RuCl2(CO)3/RuAl(110) with mixed Al/Ru termination by rev-vdW-DF2 → smallest bond length between Ru of the adsorbate and Al of the surface 2.67 Å, shortest Ru_ads–Ru_surf distance 2.76 Å, smallest bond length between C of the adsorbate and Ru of the surface 2.10 Å, smallest bond length between C of the adsorbate and Al of the surface 2.34 Å, smallest bond length between O of the adsorbate and Ru of the surface 2.27 Å, smallest bond length between Cl of the adsorbate and Ru of the surface 2.48 Å